Task: estimate the r2SCAN meta-GGA result for monoclinic Fe2Pd5Pt2 (Cm).
Answer: average volume per atom 14.6 Å^3/atom

Q: What does r2SCAN meta-GGA give for HfZr3N2 (P-3m1)?
A: The modulus of rigidity is 80 GPa and the elastic modulus (E) is 206 GPa.

Q: What does r²SCAN+rVV10 give for cubic Tl3SbTe3 (P2_13)?
A: The modulus of rigidity is 10 GPa and the elastic modulus (E) is 26 GPa.

Task: estimate the r²SCAN+rVV10 result for cubic VFeSb(111) (F-43m).
Answer: E_surf 1.87 J/m2

Task: estimate the r²SCAN+rVV10 result for cubic AgS2 (Pa-3).
Answer: average volume per atom 19.5 Å^3/atom

Q: What does HSE06+D3 give for a V(S)[0] center in monoclinic HfSnS3 (P2_1/m) (S-rich regime)?
A: The ΔEf is 2.63 eV.

Task: estimate the r2SCAN meta-GGA result for triclinic Ti4N5(131) (P-1).
Answer: E_surf 1.30 J/m2

Task: estimate the r2SCAN meta-GGA result for NbAsO4 (P21/c).
Answer: ⟨γ⟩_Wulff 0.28 J/m2, area fraction of the dominant facet family in the Wulff shape 62 %, particle flatness (Wulff model) 3.03, elongation of the equilibrium crystal habit 1.17, Wulff shape sphericity Ψ 0.69 and formation energy at a particle size of 5 nm -2.141 eV per atom

Q: What does r2SCAN meta-GGA give for orthorhombic LiBa2Sn (Pnma)?
A: The modulus of rigidity is 11 GPa and the elastic modulus (E) is 27 GPa.

Task: estimate the HSE06 hybrid DFT result for trigonal Cs27Ga11Te10 (P3).
Answer: calculated minimum direct energy gap 1.05 eV and calculated SOC-corrected band gap 1.05 eV

Task: estimate the r²SCAN+rVV10 result for tetragonal MgGa2SnAs4 (I-42m).
Answer: modulus of rigidity 33 GPa and elastic modulus (E) 84 GPa

Task: estimate the DD-r²SCANH with spin-orbit coupling result for stannite Cu2BeSnS4.
Answer: calculated bandgap 1.05 eV